Mg3MoH6 in R-3; r2SCAN; m$_e$* (DOS) 1.7 m0; effective density of states in the conduction band at room temperature 5.3e+19 per cm³; gap to the next-higher conduction band 0.14 eV; hole effective mass m$_h$* 0.92 m0; hole DOS mass m$_{dh}$ 6.0 m0; effective density of states in the valence band at room temperature 3.7e+20 per cm³
Ti$_4$V$_2$O$_9$ in #9; r2SCAN+U; m$_e$* (DOS) 13 m0; effective density of states in the conduction band at room temperature 1.2e+21 per cm³; separation between the lowest conduction band and the next one of the same spin 0.00 eV; E$_{CBM}$(opposite spin) − E$_{CBM}$ 0.01 eV; hole effective mass m$_h$* 8.9 m0; hole DOS mass m$_{dh}$ 4.7 m0
SrMoF6 in R-3; r2SCAN+U; m$_e$* (DOS) 9.4 m0; effective density of states in the conduction band at room temperature 7.3e+20 per cm³; separation between the lowest conduction band and the next one of the same spin 3.33 eV; E$_{CBM}$(opposite spin) − E$_{CBM}$ 1.14 eV; hole effective mass m$_h$* 18 m0; hole DOS mass m$_{dh}$ 15 m0
InSnF$_4$ in #2; r2SCAN; m$_e$* (DOS) 3.8 m0; effective density of states in the conduction band at room temperature 1.8e+20 per cm³; gap to the next-higher conduction band 0.78 eV; hole effective mass m$_h$* 1.4 m0; hole DOS mass m$_{dh}$ 1.8 m0; effective density of states in the valence band at room temperature 6.1e+19 per cm³
Gd$_5$Y$_3$O$_{12}$ in #24; r2SCAN; m$_e$* (DOS) 0.46 m0; effective density of states in the conduction band at room temperature 7.8e+18 per cm³; separation between the lowest conduction band and the next one of the same spin 0.47 eV; E$_{CBM}$(opposite spin) − E$_{CBM}$ 0.04 eV; hole effective mass m$_h$* 7.2 m0; hole DOS mass m$_{dh}$ 7.3 m0
trigonal CeH2Cl in P-3m1; r2SCAN+rVV10; m$_e$* (DOS) 8.9 m0; effective density of states in the conduction band at room temperature 6.6e+20 per cm³; separation between the lowest conduction band and the next one of the same spin 0.11 eV; E$_{CBM}$(opposite spin) − E$_{CBM}$ 0.52 eV; hole effective mass m$_h$* 16 m0; hole DOS mass m$_{dh}$ 11 m0
K3Sr2IrO6 in C2/m; r2SCAN; m$_e$* (DOS) 12 m0; effective density of states in the conduction band at room temperature 1e+21 per cm³; separation between the lowest conduction band and the next one of the same spin 0.02 eV; hole effective mass m$_h$* 18 m0; hole DOS mass m$_{dh}$ 18 m0; effective density of states in the valence band at room temperature 1.8e+21 per cm³
Na2LiTlBr4 in Cmcm; r2SCAN+rVV10; m$_e$* (DOS) 2.1 m0; effective density of states in the conduction band at room temperature 7.4e+19 per cm³; gap to the next-higher conduction band 0.00 eV; hole effective mass m$_h$* 3.1 m0; hole DOS mass m$_{dh}$ 5.8 m0; effective density of states in the valence band at room temperature 3.5e+20 per cm³
Ca2GaTaO6 in P21/c; r2SCAN; m$_e$* (DOS) 2.0 m0; effective density of states in the conduction band at room temperature 7e+19 per cm³; gap to the next-higher conduction band 0.00 eV; hole effective mass m$_h$* 4.8 m0; hole DOS mass m$_{dh}$ 9.8 m0; effective density of states in the valence band at room temperature 7.7e+20 per cm³
Fr$_2$In$_2$As$_2$O in #12; r2SCAN+rVV10; m$_e$* (DOS) 0.16 m0; effective density of states in the conduction band at room temperature 1.6e+18 per cm³; gap to the next-higher conduction band 0.75 eV; hole effective mass m$_h$* 1.9 m0; hole DOS mass m$_{dh}$ 4.5 m0; effective density of states in the valence band at room temperature 2.4e+20 per cm³
MgNiO3 in R-3; r2SCAN+U; m$_e$* (DOS) 18 m0; effective density of states in the conduction band at room temperature 2e+21 per cm³; gap to the next-higher conduction band 0.02 eV; hole effective mass m$_h$* 4.9 m0; hole DOS mass m$_{dh}$ 15 m0; effective density of states in the valence band at room temperature 1.4e+21 per cm³
La$_2$ScTiO$_6$ in #14; r2SCAN+U; m$_e$* (DOS) 0.86 m0; effective density of states in the conduction band at room temperature 2e+19 per cm³; separation between the lowest conduction band and the next one of the same spin 0.15 eV; E$_{CBM}$(opposite spin) − E$_{CBM}$ 0.28 eV; hole effective mass m$_h$* 7.9 m0; hole DOS mass m$_{dh}$ 11 m0
Ca$_2$NbMoO$_6$ in #12; r2SCAN+U; m$_e$* (DOS) 2.0 m0; effective density of states in the conduction band at room temperature 7.1e+19 per cm³; separation between the lowest conduction band and the next one of the same spin 0.14 eV; hole effective mass m$_h$* 3.9 m0; hole DOS mass m$_{dh}$ 5.4 m0; effective density of states in the valence band at room temperature 3.2e+20 per cm³
SrBiF$_7$ in #11; r2SCAN; m$_e$* (DOS) 0.94 m0; effective density of states in the conduction band at room temperature 2.3e+19 per cm³; gap to the next-higher conduction band 0.54 eV; hole effective mass m$_h$* 5.5 m0; hole DOS mass m$_{dh}$ 5.5 m0; effective density of states in the valence band at room temperature 3.3e+20 per cm³
CdNi$_4$O$_8$ in #166; r2SCAN+U; m$_e$* (DOS) 2.1 m0; effective density of states in the conduction band at room temperature 7.9e+19 per cm³; separation between the lowest conduction band and the next one of the same spin 0.00 eV; hole effective mass m$_h$* 1.2 m0; hole DOS mass m$_{dh}$ 2.4 m0; effective density of states in the valence band at room temperature 9.3e+19 per cm³
KGdP2O7 in C2; r2SCAN; m$_e$* (DOS) 37 m0; effective density of states in the conduction band at room temperature 5.6e+21 per cm³; separation between the lowest conduction band and the next one of the same spin 0.04 eV; E$_{CBM}$(opposite spin) − E$_{CBM}$ 1.24 eV; hole effective mass m$_h$* 8.3 m0; hole DOS mass m$_{dh}$ 7.1 m0
InI$_2$ in #52; r2SCAN+rVV10; m$_e$* (DOS) 0.44 m0; effective density of states in the conduction band at room temperature 7.2e+18 per cm³; gap to the next-higher conduction band 0.17 eV; hole effective mass m$_h$* 1.8 m0; hole DOS mass m$_{dh}$ 3.2 m0; effective density of states in the valence band at room temperature 1.4e+20 per cm³
TlAg$_2$CrF$_8$ in #10; r2SCAN+U; m$_e$* (DOS) 0.74 m0; effective density of states in the conduction band at room temperature 1.6e+19 per cm³; separation between the lowest conduction band and the next one of the same spin 1.09 eV; hole effective mass m$_h$* 10 m0; hole DOS mass m$_{dh}$ 14 m0; effective density of states in the valence band at room temperature 1.3e+21 per cm³
CsV$_3$O$_6$(SeO$_3$)$_2$ in #173; r2SCAN; m$_e$* (DOS) 14 m0; effective density of states in the conduction band at room temperature 1.3e+21 per cm³; gap to the next-higher conduction band 0.00 eV; hole effective mass m$_h$* 5.0 m0; hole DOS mass m$_{dh}$ 15 m0; effective density of states in the valence band at room temperature 1.4e+21 per cm³
pyrochlore Cd$_2$Ru$_2$O$_7$; r2SCAN; m$_e$* (DOS) 3.0 m0; effective density of states in the conduction band at room temperature 1.3e+20 per cm³; separation between the lowest conduction band and the next one of the same spin 0.00 eV; hole effective mass m$_h$* 3.1 m0; hole DOS mass m$_{dh}$ 3.5 m0; effective density of states in the valence band at room temperature 1.6e+20 per cm³
Np(SeO$_3$)$_2$ in #14; r2SCAN; m$_e$* (DOS) 6.4 m0; effective density of states in the conduction band at room temperature 4e+20 per cm³; separation between the lowest conduction band and the next one of the same spin 0.00 eV; E$_{CBM}$(opposite spin) − E$_{CBM}$ 0.89 eV; hole effective mass m$_h$* 14 m0; hole DOS mass m$_{dh}$ 7.4 m0
LaIrSbO6 in P312; r2SCAN; m$_e$* (DOS) 6.7 m0; effective density of states in the conduction band at room temperature 4.3e+20 per cm³; separation between the lowest conduction band and the next one of the same spin 2.44 eV; E$_{CBM}$(opposite spin) − E$_{CBM}$ 2.34 eV; hole effective mass m$_h$* 3.2 m0; hole DOS mass m$_{dh}$ 2.9 m0
AgBiF$_4$ in #123; r2SCAN; m$_e$* (DOS) 0.52 m0; effective density of states in the conduction band at room temperature 9.3e+18 per cm³; gap to the next-higher conduction band 3.35 eV; hole effective mass m$_h$* 12 m0; hole DOS mass m$_{dh}$ 26 m0; effective density of states in the valence band at room temperature 3.3e+21 per cm³
monoclinic Ca2TiReO6 in P2_1/m; r2SCAN+U; m$_e$* (DOS) 4.4 m0; effective density of states in the conduction band at room temperature 2.3e+20 per cm³; separation between the lowest conduction band and the next one of the same spin 0.00 eV; hole effective mass m$_h$* 3.0 m0; hole DOS mass m$_{dh}$ 8.6 m0; effective density of states in the valence band at room temperature 6.4e+20 per cm³